DFT results

When Cd2Mg2S2TeSe [P4/mmm, No. 123] is calculated with HSE, the mixing energy relative to MgCdSSe and MgCdSTe in the P4/mmm structure is 16.72 meV per atom.